Simulation summary

compound & symmetry & system & functional & remark & γ_surf [J/m²] & experiment \\
\hline
(010)-oriented Mg2Zn4S3Te3 surface & #8 & 18.5 Å thick layer & PBEsol+D3(BJ) & doubtful: it includes the strain energy of another functional's geometry & 0.46 & - \\
(11-20)-oriented Al2O3 surface & #160 & 6.0 Å thick layer & GGA-PBEsol & - & 1.20 & Al2O3 (phase not stated): mean surface energy = 0.905 J/m² (polycrystal) \\
NbVO5 & Cm & (010) surface, 5.5 Å film & r²SCAN & - & 0.59 & - \\
(100)-oriented MnP-type NiSi surface & - & 10.2 Å thick layer & SevenNet-l3i5 (machine-learned potential) & - & 1.91 & - \\